DFT results

SiO2 (amorphous, ordinary density, from bond switching), one Ne atom, at one cell's lowest site, centred 3.11 Å from the nearest atom of the undisturbed glass, closest contact Ne to O 3.11 Å, at rest by r²SCAN+rVV10 (remark: the glass is a bond-switching model) -> ω_harm of the guest (highest mode, fixed host) 50 cm-1
carbon-doped oxide (SiCOH) with two CH3 for every three Si (amorphous Si27C18O45H54 model), one HF molecule, at one cell's lowest site, centred 2.61 Å from the nearest atom of the undisturbed glass, closest contact H to O 1.69 Å, at rest by r²SCAN+rVV10 (remark: the glass is a bond-switching model) -> ω_harm of the guest (highest mode, fixed host) 3480 cm-1, guest harm. vib. freq. (2nd highest, glass fixed) 810 cm-1, 3rd largest harmonic wavenumber of the guest species with the host immobilized 660 cm-1, 4th highest harmonic frequency of the guest (host atoms fixed) 180 cm-1, 5th highest harmonic frequency of the guest (host atoms fixed) 80 cm-1, 6th highest harmonic frequency of the guest (host atoms fixed) 60 cm-1
phosphosilicate glass (PSG) with P:Si = 1:8 (Si32P4O74 model), one Cl2 molecule, at one cell's lowest site, centred 2.89 Å from the nearest atom of the undisturbed glass, closest contact Cl to O 3.06 Å, at rest by r²SCAN+rVV10 (remark: the glass is a bond-switching model) -> ω_harm of the guest (highest mode, fixed host) 560 cm-1, guest harm. vib. freq. (2nd highest, glass fixed) 110 cm-1, 3rd largest harmonic wavenumber of the guest species with the host immobilized 100 cm-1, 4th highest harmonic frequency of the guest (host atoms fixed) 80 cm-1, 5th highest harmonic frequency of the guest (host atoms fixed) 60 cm-1, 6th highest harmonic frequency of the guest (host atoms fixed) 50 cm-1
H-free a-SiO_xC_y with 9 at.% C (cell composition Si42C10O64), one triplet O2 molecule, at one cell's bottleneck, in a ring of 12 Si, 1 C and 11 O atoms, centred 2.94 Å from the nearest atom of the undisturbed glass, closest contact O to O 2.63 Å, at the transition state by r²SCAN+rVV10 (remark: the glass is a bond-switching model; the search can miss sites where the gas takes an electron or reacts; the barrier is only a lower bound for its path) -> ω_harm of the guest (highest mode, fixed host) 1600 cm-1, guest harm. vib. freq. (2nd highest, glass fixed) 160 cm-1, 3rd largest harmonic wavenumber of the guest species with the host immobilized 100 cm-1, 4th highest harmonic frequency of the guest (host atoms fixed) 100 cm-1, 5th highest harmonic frequency of the guest (host atoms fixed) 60 cm-1
organosilicate glass (SiCOH) with CH2 as a quarter of its bridges (modelled as Si32C16O48H32), one CH4 molecule, at one cell's lowest site, centred 2.5 Å from the nearest atom of the undisturbed glass, closest contact H to H 2.32 Å, at rest by r²SCAN+rVV10 (remark: the glass is a bond-switching model) -> 7th highest harmonic frequency of the guest (host atoms fixed) 1310 cm-1, 8th highest harmonic frequency of the guest (host atoms fixed) 1310 cm-1, 9th highest harmonic frequency of the guest (host atoms fixed) 1300 cm-1, 10th highest harmonic frequency of the guest (host atoms fixed) 230 cm-1, 11th highest harmonic frequency of the guest (host atoms fixed) 210 cm-1, 12th highest harmonic frequency of the guest (host atoms fixed) 160 cm-1
amorphous BN with sp² bonding, one He atom, at one cell's bottleneck, in a ring of 7 B and 7 N atoms, centred 1.7 Å from the nearest atom of the undisturbed glass, closest contact He to N 2.19 Å, at the transition state by r²SCAN+rVV10 (remark: the glass is a bond-switching model) -> ω_harm of the guest (highest mode, fixed host) 680 cm-1, guest harm. vib. freq. (2nd highest, glass fixed) 350 cm-1
borophosphosilicate glass with three B and two P to 14 Si (modelled as Si28B6P4O75), one CH4 molecule, at one cell's bottleneck, in a ring of 5 Si, 1 B, 1 P and 7 O atoms, centred 1.93 Å from the nearest atom of the undisturbed glass, closest contact H to O 2.10 Å, at the transition state by r²SCAN+rVV10 (remark: the glass is a bond-switching model) -> ω_harm of the guest (highest mode, fixed host) 3290 cm-1, guest harm. vib. freq. (2nd highest, glass fixed) 3280 cm-1, 3rd largest harmonic wavenumber of the guest species with the host immobilized 3190 cm-1, 4th highest harmonic frequency of the guest (host atoms fixed) 3080 cm-1, 5th highest harmonic frequency of the guest (host atoms fixed) 1600 cm-1, 6th highest harmonic frequency of the guest (host atoms fixed) 1570 cm-1
amorphous hydrogenated carbon (a-C:H) containing 36 at.% hydrogen (C96H54 model), one triplet O2 molecule, at one cell's lowest site, centred 2.58 Å from the nearest atom of the undisturbed glass, closest contact O to H 2.51 Å, at rest by r²SCAN+rVV10 (remark: the glass is a bond-switching model; the search can miss sites where the gas takes an electron or reacts) -> ω_harm of the guest (highest mode, fixed host) 1460 cm-1, guest harm. vib. freq. (2nd highest, glass fixed) 110 cm-1, 3rd largest harmonic wavenumber of the guest species with the host immobilized 90 cm-1, 4th highest harmonic frequency of the guest (host atoms fixed) 80 cm-1, 5th highest harmonic frequency of the guest (host atoms fixed) 50 cm-1
amorphous SiO2 with one OH group per six Si atoms (Si36O75H6 model), one Kr atom, at one cell's lowest site, centred 3.16 Å from the nearest atom of the undisturbed glass, closest contact Kr to O 3.23 Å, at rest by r²SCAN+rVV10 (remark: the glass is a bond-switching model) -> ω_harm of the guest (highest mode, fixed host) 80 cm-1, guest harm. vib. freq. (2nd highest, glass fixed) 70 cm-1, 3rd largest harmonic wavenumber of the guest species with the host immobilized 30 cm-1